The reaction Ge-O + H2 → Ge-H + H-O of one molecule with one Ge-O bond in GeO2 glass (transition state of the reaction at one 1.77 Å bond chosen for a low-energy saddle point, where the Ge under attack has 4 O neighbours and the leaving O has 2 Ge, its other bond lying at 116° to this one) was studied in r²SCAN+rVV10 (remark: a learned potential made the glass; reducing the cations instead may be far more favourable), where its imaginary frequency ν‡ with the rest of the glass network frozen equals 1296 cm⁻¹, its distance between the attacked Ge and the leaving O equals 1.96 Å, its distance between the attacked Ge and the attacking H of the molecule equals 1.77 Å, its distance between the molecule's attacking and transferred hydrogen atoms equals 1.02 Å and its O(leaving)–H(transferred) distance equals 1.25 Å.
the gas-phase dissociative electron attachment e⁻ + FeCpH → FeCp⁻ + H was studied in r²SCAN-D4//ωB97X-D3(BJ) (remark: not checked against measurements), where its thermochemical threshold at 0 K equals 2.27 eV.
the gas-phase reaction Al(C2H5)F2 → Al(CH2)F2 + CH3 was studied in optB88-vdW//PBE0-D3(BJ) (remark: not checked against measurements), where its enthalpy change for the reaction at 298 K equals 337.5 kJ mol⁻¹.
O on N's site next to a vacancy of N in β-Si3N4 in P63/m (charge -1, spin 1/2, on the N site with 3 Si at a mean 1.73 Å and the N site with 3 Si at a mean 1.74 Å, about Cs symmetry, nucleus: N with 3 Si at 1.68 to 1.73 Å, 3.23 Å from the atom with the most spin, mean of 2 alike) was studied in r²SCAN on HSE06 geometries, where its quadrupolar coupling constant CQ for nitrogen-14 equals -1.74 MHz and its atomic spin population (Voronoi partitioning) equals 0.004 electrons.
Within DD-PBE0 on r²SCAN geometries, an Na atom dissolved interstitially in amorphous Zn2SiO4 (εF = Eg/2, referenced to the VBM) (remark: not checked against measurements; a learned potential made the glass) is found to have a preferred charge state of 1 e.
The reaction Si-CH3 + HF → Si-F + CH4 of one molecule with one Si-CH3 bond in a-SiCN:H (39 at.% H, Si36N22C28H54) (cleavage product of one typical scissile bond (1.86 Å), from attack at Si bearing 3 N and 1 C, leaving-group C attached to 3 H and 1 Si at 109°, 112° and 113° to the original bond) was studied in r²SCAN+rVV10 (remark: the glass is a bond-switching model), where its separation between the Si under attack and the incoming molecule's F equals 1.61 Å.
N on O's site in amorphous In-Ga oxide (In:Ga = 3:1) was studied in DFT-HSE06 (remark: a learned potential made the glass; not checked against measurements, and a related check on crystals missed; the sites that gave a value needn't be typical), where its width (standard deviation) of the distribution over sites of V_O filling energies (from half a molecule of N2, charge going from 0 to -1, EF = E_CBM) equals 0.42 eV.
Within DFT-HSE06, Ag migration by the interstitial mechanism in alpha-Al2O3 in R-3c (path: the lowest for long-range travel, charge +2) (remark: a rival form or path lies close; not checked against measurements) is found to have an activation volume for migration (positive when the barrier increases with pressure) of 4.9 Å^3.
Within transition-state theory on rev-vdW-DF2//r²SCAN+rVV10, the reaction HfCl4 → HfCl3* + Cl* (dissociative adsorption) on bare β-phase Ga2O3 (010) surface (A = 1.37 nm² per surface cell) (remark: r2SCAN+rVV10 missed its lab check on barriers) is found to have a log10(k/s⁻¹) from the adsorbed state at 100 °C of 10.0, a log10(k/s⁻¹) from the adsorbed state at 200 °C of 10.5, a log10(k/s⁻¹) from the adsorbed state at 300 °C of 10.8 and a log10(k/s⁻¹) from the adsorbed state at 400 °C of 11.1.
Within DFT-r2SCAN, an O atom (neighbours Ga at 1.83 Å (which has 4 O), Zn at 1.88 Å (4 O), Zn at 1.92 Å (3 O); 2.6 Å from the defect) at interstitial H (charge 0; as H on metal; nearest metals Zn at 1.7 Å, Zn at 1.8 Å, Ga at 3.1 Å, Zn at 3.4 Å and Ga at 3.6 Å) in low-density amorphous structure of InGaZnO4 at 5.53 grams per cubic centimetre (remark: a learned potential made the glass; the structure isn't a minimum in HSE06; this form is never the stable one in HSE06) is found to have a Ns↑ − Ns↓ in the atom's PAW sphere of 0.003 electrons and a p spin population ρp inside the atom's PAW sphere of 0.078 electrons.
Within DD-PBE0, a substitutional nitrogen impurity (N_O) in amorphous In-Ga-Zn-O of composition In:Ga:Zn = 5:1:3 (O site originally coordinated by three In (2.07, 2.23, 2.34 Å) and one Zn (2.15 Å)) (remark: a learned potential made the glass; not checked against measurements, and a related check on crystals missed; one site in one model; may include the glass's own relaxation) is found to have a (+/−) defect level below the bottom of the conduction band of 0.74 eV and a (+/−) defect level above the top of the valence band of 2.23 eV.
Within r²SCAN-D4//ωB97X-D3(BJ), gaseous SiMe3(nPr) (name: trimethyl(propyl)silane) (remark: not checked against measurements) is found to have a VIE of 9.37 eV and an AIE of 8.50 eV.
Within HSE06 ΔSCF, a Hf atom (bonded to 7 O at 2.03 to 2.20 Å; 5.4 Å into the amorphous HfO2 from the interface) in a stack of HfO2 on (001) germanium (remark: atoms' shifts narrowly missed their lab check; one small model of the interface; the frozen core made Hf's shifts 21% too large in test molecules) is found to have a ΔBE(Hf 4f) vs. the amorphous HfO2 interior mean of -0.36 eV.
Within rev-vdW-DF2, the elementary step *IrF6 + *H → *IrF5 + *HF on the Si-terminated (011) surface of IrSi (b < a < c setting) (remark: this method puts whole depositions too far uphill) is found to have a reaction energy for separately adsorbed reactants and products of -1.00 eV.
Within HISS, an As vacancy near the Al2O3/cation-terminated In0.5Ga0.5As(001) interface (7.9 Å into the In0.5Ga0.5As from interface 2, the lower cation-terminated (001) face of In0.5Ga0.5As against Al2O3, at a site bonded to 2 Ga + 2 In, Fermi level at the VBM of In0.5Ga0.5As, against grey As) (remark: one site in one model; not checked against measurements) is found to have a formation energy of the defect with charge q = +3 of 2.72 eV, a formation energy of the defect with charge q = +2 of 2.85 eV, a formation energy of the defect with charge q = +1 of 2.43 eV, a formation energy of the defect with charge q = 0 of 3.42 eV and a formation energy of the defect with charge q = -1 of 4.32 eV.
(Ca, Nb)-codoped t-HfO2 (P42/nmc) with dopants on 3.12% and 6.25% of cation sites, respectively (zero stress, one Hf29Nb2CaO64 special quasirandom structure (SQS)) was studied in DFT-PBEsol (remark: the same calculation in r2SCAN+rVV10 missed its lab check; the tetragonal cell is distorted, and is tetragonal only on average), where its direction-averaged clamped-strain static permittivity equals 30.6, its lowest principal static κ at fixed strain equals 24.3, its median principal value of the static relative permittivity tensor, constant strain equals 32.7 and its largest principal static dielectric constant at fixed strain equals 34.9.